Computed values

* Cd5MgS4Se2 (Pmm2): BEEF-vdW conduction-band effective mass 0.13 m_0
* BaPtWO6 (P312): DFT (PBEsol) (remark: doubtful) conduction-band effective mass 2.38 m_0
* AgBC4P2N2 (Cmm2): AM05 (remark: doubtful) conduction-band effective mass 3.02 m_0
* CaCdZnTe2Se (C2): DFT (LDA) conduction-band effective mass 0.13 m_0
* MgCd2HgTe4 (Pm): DFT (PBEsol) conduction-band effective mass 0.05 m_0
* Hg3TeS2 (C2): TM conduction-band effective mass 0.61 m_0
* Cd3Zn2STe4 (Cm): r2SCAN+SOC conduction-band effective mass 0.10 m_0
* Ca3Ga2As4 (C2/c): DFT (r2SCAN) conduction-band effective mass 0.36 m_0
* yttrium oxytelluride (P-3m1): DFT (LDA) conduction-band effective mass 0.60 m_0
* Al2SnSi3O11 (P1): SCAN+rVV10 conduction-band effective mass 0.69 m_0
* Cs5HBr2F2 (C2/m): DFT (PBEsol) conduction-band effective mass 0.70 m_0
* Hf3ZrCl8 (R3m): optB88-vdW conduction-band effective mass 0.66 m_0
* ZnAl4As4S (R3m): AM05 (remark: doubtful) conduction-band effective mass 0.16 m_0
* CaSn3O4 (P-62c): AK13 conduction-band effective mass 0.68 m_0
* Mg2CdZnO4 (R3m): r2SCAN+D3(BJ) conduction-band effective mass 0.30 m_0
* sodium aluminum molybdate (P-3m1): DFT (PBEsol) conduction-band effective mass 2.56 m_0
* Y2TaNbO8 (C2): DFT (r2SCAN) (remark: doubtful: two programs disagree under PBEsol) conduction-band effective mass 3.26 m_0
* CaTlSbBr5Cl (P1): MVS (remark: doubtful) conduction-band effective mass 0.90 m_0
* InPOTeSe2 (P1): DFT (PBEsol) (remark: doubtful) conduction-band effective mass 0.25 m_0
* Mg3ZnSe4 (I-42m): DFT (PBEsol) conduction-band effective mass 0.16 m_0
* K4AuHCl2 (P2/m): mTASK conduction-band effective mass 0.78 m_0
* HgZn7S8 (P3m1): PBEsol+U conduction-band effective mass 0.18 m_0
* La3BiO3 (C2/m): DFT (PBEsol) (remark: doubtful) conduction-band effective mass 0.79 m_0
* MoW3S12 (P4): TM conduction-band effective mass 0.42 m_0